{"formula": "PdCrO4", "sg": "#109", "case": "chromium-site vanadium, substituted fraction x = 1/4", "xc": "DFT-r2SCAN", "remark": "doubtful", "substitution energy [eV]": -1.68}
{"formula": "Fe13Ga3", "sg": "#38", "case": "gallium-site germanium (next to 12 Fe and 2 Ga), substituted fraction x = 1/6", "xc": "DFT-PBEsol", "substitution energy [eV]": -0.07}
{"formula": "NbTe4", "sg": "C2/c", "case": "Ca substituting for Nb, 1 in 6", "xc": "DFT-r2SCAN", "remark": "doubtful", "substitution energy [eV]": -0.80}
{"formula": "Hg3Zn2Te5", "sg": "#8", "case": "tellurium-site selenium (site 4 of 5), substituted fraction x = 1/15", "xc": "DFT-r2SCAN", "substitution energy [eV]": -0.11}
{"formula": "Hf2PdGe2", "sg": "#127", "case": "germanium-site indium, substituted fraction x = 1/12", "xc": "WC", "remark": "doubtful: it includes the strain energy of another functional's geometry", "substitution energy [eV]": 1.59}
{"formula": "ScInAlN3", "sg": "#10", "case": "aluminum-site silicon, substituted fraction x = 1/4", "xc": "DFT-r2SCAN", "substitution energy [eV]": 2.19}
{"formula": "Sr2ScBiO6", "sg": "#14", "case": "strontium-site barium, substituted fraction x = 1/8", "xc": "DFT-r2SCAN", "substitution energy [eV]": 0.24}
{"formula": "ZnSiO3 ilmenite", "case": "zinc-site bismuth, substituted fraction x = 1/8", "xc": "DFT (LDA)", "remark": "doubtful: it includes the strain energy of another functional's geometry", "substitution energy [eV]": 5.18}
{"formula": "TeSe2", "sg": "#5", "case": "tellurium-site antimony, substituted fraction x = 1/8", "xc": "r²SCAN+D3(BJ)", "substitution energy [eV]": -0.15}
{"formula": "beta-InSe", "case": "selenium-site beryllium, substituted fraction x = 1/16", "xc": "HSE06+D3(BJ)", "remark": "doubtful: it includes the strain energy of another functional's geometry", "substitution energy [eV]": 4.80}
{"formula": "Mn5O8", "sg": "#166", "case": "oxygen-site chlorine (3-fold site), substituted fraction x = 1/16", "xc": "DFT-r2SCAN", "remark": "doubtful: the cells may differ in a second way, such as a distortion that only some of them made, so their differences needn't come from the stated change", "substitution energy [eV]": 1.01}
{"formula": "MgLa3Al2", "sg": "P-3m1", "case": "Sr substituting for La (next to 4 Al and 4 Mg), 1 in 18", "xc": "DFT-HSE06", "remark": "doubtful: it includes the strain energy of another functional's geometry", "substitution energy [eV]": 0.66}
{"formula": "GaAl3N2As2", "sg": "#6", "case": "aluminum-site tin (site 1 of 3), substituted fraction x = 1/12", "xc": "rMS-RPBEl", "remark": "doubtful: it includes the strain energy of another functional's geometry", "substitution energy [eV]": 1.98}
{"formula": "Nb14VPt", "sg": "#123", "case": "niobium-site titanium (site 1 of 5), substituted fraction x = 1/28", "xc": "PET-OMat-S (machine-learned potential)", "substitution energy [eV]": -0.03}
{"formula": "Y4As3Te", "sg": "#47", "case": "tellurium-site phosphorus, substituted fraction x = 1/4", "xc": "DFT (LDA)", "remark": "doubtful: it includes the strain energy of another functional's geometry", "substitution energy [eV]": -0.65}
{"formula": "K2SnHfSe4", "sg": "#10", "case": "tin-site antimony, substituted fraction x = 1/4", "xc": "DFT-PBEsol", "substitution energy [eV]": 0.79}